{"compound": "a free-standing (01-12) film of 6 cation layers cut from α (corundum, R-3c) Ga2O3", "system": "indexed on a 5.0 × 5.0 × 13.4 Å cell, bare", "method": "r²SCAN+rVV10", "remark": "not checked against measurements", "surface stress along the cell's 4.99 Å edge (positive if tensile) [N/m]": -0.05, "surface stress perpendicular to the cell's 4.99 Å edge (positive if tensile) [N/m]": 1.66, "magnitude of the shear surface stress along the cell's 4.99 Å edge [N/m]": 0.00}